DFT results

With HSE06, we obtain for Zn on In's site in bixbyite In2O3 in Ia-3 (C2-symmetric In site, neutral, 1 unpaired electron) (remark: its small supercell probably lowers the symmetry) a zinc–oxygen distance for the 2 closest oxygen neighbors of 2.09 Å, a longitudinal force constant ΦL(Zn–O) for the 2 O atoms nearest to Zn of 1.8 eV/Å², a distance from Zn to each of its 3rd to 4th closest O neighbors of 2.13 Å, a Zn–O stretching force constant for the 3rd to 4th nearest O atoms of 1.8 eV/Å², a 5th to 6th shortest Zn–O interatomic distance of 2.21 Å and a bond-stretching force constant k between Zn and its 5th through 6th closest O atoms of 0.0 eV/Å².